First-principles data

compound & symmetry & theory & net magnetic moment μ [μ_B/atom] \\
\hline
AsCCa$_{2}$Sc & P4/mmm & r2SCAN meta-GGA & 0.00 \\